| formula | case | theory | remark | result |
|---|---|---|---|---|
| pristine Co(0001) | surface Co atom (bonded to 9 Co, and to F of the adsorbate; 0.1 Å above the adsorbate-free surface's top heavy atom; one of 3 alike) beside intact adsorbed MoF6, coverage 1.19 per nm² | PBEsol ΔSCF on r2SCAN+rVV10 geometries | its lab check passed, but had no case like this; its calibration, in a metal, may not carry over; at best metastable, as a reacted form is lower; about the mean of a spin-split line | Fermi-referenced Co 2p3/2 XPS binding energy calibrated to a single measured peak 778.18 eV |
| amorphous gallium zinc oxide with an atomic Ga:Zn ratio of 1:2 | O atom (bonded to 1 Ga and 2 Zn; 3.15 Å from the defect) at an O vacancy (charge 0; the missing O was bonded to 1 Ga and 2 Zn; nearest metals Zn at 1.4 Å, Ga at 1.5 Å, Zn at 2.2 Å, Ga at 3.2 Å and Ga at 3.5 Å) | HSE06 on r2SCAN geometries | such values missed their lab check; a learned potential made the glass | ¹⁷O C_Q 5.45 MHz |
| polar orthorhombic (Pca21) Hf0.5Zr0.5O2 with Sr on 3.12% of the cation sites and compensating vacancies on 1.56% of the O sites | (001) film at -2% biaxial strain, one quasi-random Zr16Hf15SrO63 cell, single domain, axis 1 the long one and 3 along the polarization as counted from fluorite | r2SCAN+rVV10 | not checked against measurements | effective piezoelectric coefficient d33,f of a clamped film along the film normal -2.46 pm/V |
| atomic Br adsorbed on Si-terminated HfSi(210) (axes b < c < a) | - | RPBE//rev-vdW-DF2 | the same calculation in rev-vdW-DF2 missed its lab check on binding energies | ΔG_ads (harmonic approximation, 200 °C, 10 Pa) -2.12 eV; ΔG_ads (harmonic approximation, 300 °C, 10 Pa) -1.92 eV; ΔG_ads (harmonic approximation, 400 °C, 10 Pa) -1.72 eV |
| tetragonal yttrium dicarbide | (100) top surface, current along [010], single crystal with fully diffuse surfaces | r2SCAN + a Boltzmann size-effect model | not checked against measurements; its bulk resistivity comes from a calculation that missed its lab check | ρ(295 K) of a square wire, w = h = 5 nm 48.9 uOhm cm; ρ(295 K) of a square wire, w = h = 10 nm 32.5 uOhm cm; ρ(295 K) of a square wire, w = h = 20 nm 24.5 uOhm cm |
| anatase polymorph of TiO2 | (101) film at -2% biaxial strain, space group C2/m, the ideal anatase cell's axes, single domain at 0 K and fixed strain | r2SCAN+rVV10 with PBEsol's Born charges and ε∞ | this method missed its lab check | lowest principal value of the static dielectric constant κ 24.7; intermediate principal static dielectric constant 41.9; highest principal value of the static permittivity tensor 64.6 |
| dissociative (e,2e) reaction of gas-phase CS leading to S⁺ and atomic C | - | r2SCAN-D4//ωB97X-D3(BJ) | not checked against measurements | thermodynamic energy threshold E_thr at 0 K 17.59 eV |
| CuAu-type GaInAs2 | substitutional titanium impurity at the gallium site, In and Ga in alternate (001) planes (the real alloy is mostly random), charge +1 | r²SCAN | such values missed their lab check, which had only other elements; one k-point can split like atoms by about 0.3 eV | ΔEB(In 3d) relative to the perfect crystal (initial state, mean of 8 atoms 4.2 Å from the defect centre) 0.28 eV; ΔEB(Ga 2p) relative to the perfect crystal (initial state, mean of 4 atoms 4.2 Å from the defect centre) 0.23 eV |